First-principles data

* ordered Ge0.25Si0.75O2 (space group Immm): r²SCAN magnetization M 0.00 μB/atom
* TiIrGe (space group Pnma): r²SCAN magnetization M 0.00 μB/atom
* Y3MgRu2 (space group P4/mmm): r²SCAN magnetization M 0.00 μB/atom
* Ta3GaO9 (space group C2/c): HSE06 magnetization M 0.00 μB/atom
* Mn3Sc2Si (space group P6_3/mmc): r²SCAN magnetization M 0.47 μB/atom
* Ru7Th4Sb6 (space group Im-3m): r²SCAN+rVV10 magnetization M 0.00 μB/atom
* Pr2MnN3 (space group Immm): r²SCAN+rVV10 (remark: 4f moments left out) magnetization M 0.00 μB/atom
* Cu3Er3Sb4 (space group I-43d): HSE06+D3 (remark: 4f moments left out) magnetization M 0.00 μB/atom
* ordered Mg0.4Hg0.6Se (space group I-4m2): r²SCAN magnetization M 0.00 μB/atom
* ordered Rb0.5K0.5Ag (space group Cmcm): r²SCAN+rVV10 magnetization M 0.00 μB/atom
* Sr4V4O11 (space group R-3m): r²SCAN (remark: the magnetic order is undecided) magnetization M 0.00 μB/atom
* Ir6TiSc17O36 (space group P1): r²SCAN (remark: the magnetic order is undecided) magnetization M 0.02 μB/atom
* La(HCO2)3 (space group R3m): r²SCAN magnetization M 0.00 μB/atom
* LiZn3Ga (space group Cmcm): r²SCAN+rVV10 magnetization M 0.00 μB/atom
* tribarium tungstate (Ba3WO6) (space group Fm-3m): r²SCAN magnetization M 0.00 μB/atom
* La7LuAg8O16 (space group P-1): r²SCANh magnetization M 0.00 μB/atom
* Mn3Mg8O11 (space group R-3m): r²SCAN magnetization M 0.00 μB/atom
* Hg3Na (space group P6_3/mmc): r²SCAN magnetization M 0.00 μB/atom
* ordered Cd0.5Zn0.5Te (space group I-42d): r²SCAN magnetization M 0.00 μB/atom
* ordered RbSe0.5S0.5 (space group P31m): r²SCAN+rVV10 magnetization M 0.00 μB/atom
* Al2Hf6N (space group Fm-3m): r²SCAN magnetization M 0.00 μB/atom
* ScLa31 (space group Pm-3m): r²SCAN magnetization M 0.00 μB/atom
* Ca3Sb2Te2S4 (space group R-3m): r²SCAN+rVV10 magnetization M 0.00 μB/atom
* CrNa4O5 (space group P-1): r²SCAN+U magnetization M 0.00 μB/atom